compound; symmetry; system; theory; remark; result
Sn2Ga2Ca3; #71; Cu_{i}; r2SCAN; -; "Cu–host binding energy for a single guest atom -0.54 eV; excess volume of the cell with one added Cu atom over the pristine cell 7.7 Å3; M_tot(host cell + one Cu atom) − M_tot(host cell) 0.00 μ_B"
MgHgZn2Se4; I-42m; interstitial Cu; r2SCAN+rVV10; may include the filling of a band; Cu–host binding energy for a single guest atom -2.00 eV
Hf7As4; C2/m; interstitial Cu; r2SCAN; -; "Cu–host binding energy for a single guest atom -0.48 eV; excess volume of the cell with one added Cu atom over the pristine cell 9.5 Å3; M_tot(host cell + one Cu atom) − M_tot(host cell) -1.52 μ_B"
MnGeN2; #33; Cu_{i}; r2SCAN; with the framework broken; Cu–host binding energy for a single guest atom -4.25 eV
Cd3BeSe4; P-43m; interstitial Cu; r2SCAN+rVV10; may include the filling of a band; Cu–host binding energy for a single guest atom -2.18 eV
Ba2HoCu2CoO7; Pmmm; interstitial Cu; r2SCAN+U; 4f moments left out; "Cu–host binding energy for a single guest atom -1.28 eV; excess volume of the cell with one added Cu atom over the pristine cell 30.4 Å3; M_tot(host cell + one Cu atom) − M_tot(host cell) 1 μ_B"
Sc4In2O9; P-3c1; interstitial Cu; r2SCAN; may include the filling of a band, with the framework broken; Cu–host binding energy for a single guest atom -4.48 eV
Hf6C5; #12; Cu_{i}; r2SCAN; -; "Cu–host binding energy for a single guest atom -2.13 eV; excess volume of the cell with one added Cu atom over the pristine cell 10.6 Å3; M_tot(host cell + one Cu atom) − M_tot(host cell) 0.00 μ_B"
antiferroelectric ZrPbO3; -; Cu_{i}; r2SCAN; may include the filling of a band; Cu–host binding energy for a single guest atom -3.30 eV
GaV2C; #194; Cu_{i}; r2SCAN; -; "Cu–host binding energy for a single guest atom -1.98 eV; excess volume of the cell with one added Cu atom over the pristine cell 11.9 Å3; M_tot(host cell + one Cu atom) − M_tot(host cell) 0.00 μ_B"
Nd3SbTe2; #71; Cu_{i}; r2SCAN+rVV10; 4f moments left out; "Cu–host binding energy for a single guest atom -1.14 eV; excess volume of the cell with one added Cu atom over the pristine cell 7.6 Å3; M_tot(host cell + one Cu atom) − M_tot(host cell) 0.00 μ_B"
MgB7; #74; Cu_{i}; r2SCAN; may include the filling of a band; Cu–host binding energy for a single guest atom -2.87 eV